First-principles data

* orthorhombic perovskite praseodymium indate, (121) face: r2SCAN surface energy 1.23 J/m2
* Ni3RhGa4 intermetallic (R3), (3-1-21) face, no spin: r2SCAN surface energy 1.55 J/m2
* Sr2PdGa3 intermetallic (P6/mmm), (20-21) face: r2SCAN surface energy 0.71 J/m2
* scheelite-type SrZnF4, (112) face: r2SCAN surface energy 0.57 J/m2